{"compound": "Zr3CuAl3Si2 (zirconium copper aluminum silicide)", "space_group": "P-62m", "system": "(10-10) facet, film thickness 17.4 Å", "method": "optB88-vdW", "vacuum work function [eV]": 3.4}
{"compound": "(101)-oriented intermetallic Zr4Ru surface", "space_group": "I4/m", "system": "film thickness 12.1 Å", "method": "r2SCAN", "vacuum work function [eV]": 3.2}
{"compound": "intermetallic CoAuSn4", "system": "film with its surfaces parallel to the (10-10) planes, thickness ≈ 8 Å, indexed as {211} in the underlying cubic cell, In substituted for the outermost Sn", "method": "HSE12s", "remark": "doubtful: a label or description may not fit the structure that was computed", "vacuum work function [eV]": 4.3}
{"compound": "CaIr2GaSi (calcium iridium gallium silicide)", "system": "film with its surfaces parallel to the (100) planes, approximately 8 Å thick, indexed in the ordered unit cell, with La on the outermost Ca sites", "method": "r2SCAN", "vacuum work function [eV]": 3.9}
{"compound": "(100)-oriented intermetallic RuIr5 surface", "space_group": "Cmmm", "system": "film thickness 5.7 Å", "method": "r2SCAN+SOC", "vacuum work function [eV]": 5.3}
{"compound": "(010)-oriented intermetallic Au4Sn2Bi3 surface", "space_group": "C2/m", "system": "film thickness 4.2 Å", "method": "HSE06", "vacuum work function [eV]": 4.5}
{"compound": "Mg2ZnSi (magnesium zinc silicide)", "system": "film with its surfaces parallel to the (010) planes, approximately 8 Å thick, indexed in the ordered unit cell, with Al on the outermost Mg sites", "method": "AM05", "vacuum work function [eV]": 4.0}
{"compound": "(110)-oriented intermetallic TiPdCuIn surface", "space_group": "F-43m", "system": "film thickness 8.9 Å", "method": "HSE06", "vacuum work function [eV]": 4.3}
{"compound": "Y3Pt", "space_group": "Pnma", "system": "(100) surface, 7.0 Å film", "method": "r2SCAN", "vacuum work function [eV]": 2.5}
{"compound": "MgRh4Se8", "space_group": "F-43m", "system": "(001) surface, 10.4 Å film", "method": "PBEsol", "vacuum work function [eV]": 5.4}
{"compound": "Pd6SnSb2", "space_group": "P-62m", "system": "(10-10) surface, 19.3 Å film", "method": "PBEsol", "vacuum work function [eV]": 4.7}
{"compound": "(10-10)-oriented intermetallic Pd3Au3Ga2 surface", "space_group": "P-62m", "system": "film thickness 6.1 Å", "method": "r2SCAN", "remark": "doubtful", "vacuum work function [eV]": 4.9}
{"compound": "(001)-oriented intermetallic Nb5In2 surface", "space_group": "C2/m", "system": "film thickness 14.7 Å", "method": "HSE06", "vacuum work function [eV]": 3.8}
{"compound": "Fe2Pd3Au", "space_group": "P4/mmm", "system": "(110) surface, 7.7 Å film", "method": "LDA", "vacuum work function [eV]": 4.9}
{"compound": "(010)-oriented intermetallic Rh2CuAl8 surface", "space_group": "C2/m", "system": "film thickness 13.6 Å", "method": "LDA", "vacuum work function [eV]": 4.5}
{"compound": "CaLaSi2 (calcium lanthanum silicide)", "space_group": "Cmcm", "system": "(001) facet, film thickness 6.6 Å", "method": "HSE06", "vacuum work function [eV]": 3.5}
{"compound": "LaIr2GaGe (lanthanum iridium gallium germanide)", "space_group": "P4/nmm", "system": "(100) facet, film thickness 10.5 Å", "method": "r2SCAN", "vacuum work function [eV]": 3.8}
{"compound": "(110)-oriented intermetallic RhCo surface", "space_group": "I41/amd", "system": "film thickness 10.2 Å", "method": "HSE12s", "remark": "doubtful", "vacuum work function [eV]": 4.4}
{"compound": "(100)-oriented Ta2Nb4CN5 surface", "space_group": "C2/m", "system": "film thickness 11.3 Å", "method": "MS-B86bl", "vacuum work function [eV]": 3.4}
{"compound": "V2Te3 (vanadium telluride)", "system": "bismuth substituting for tellurium (site 1 of 3) in a sheet, Bi doping level: 5.56%", "method": "r2SCAN+SOC", "remark": "doubtful", "vacuum work function [eV]": 4.6}
{"compound": "Ti6GaC (titanium gallium carbide)", "space_group": "R-3", "system": "(11-20) facet, film thickness 3.9 Å", "method": "r2SCAN", "vacuum work function [eV]": 3.5}
{"compound": "MgVN2 (magnesium vanadium nitride)", "space_group": "R-3m", "system": "(11-20) facet, film thickness 5.8 Å", "method": "PBEsol", "vacuum work function [eV]": 3.4}
{"compound": "Cu5Si", "space_group": "P-62m", "system": "(10-10) surface, 7.6 Å film", "method": "HSE12s", "vacuum work function [eV]": 4.2}
{"compound": "(0001)-oriented intermetallic Mg3Au2Ag2 surface", "space_group": "R-3m", "system": "film thickness 20.1 Å", "method": "PBEsol", "remark": "doubtful", "vacuum work function [eV]": 4.0}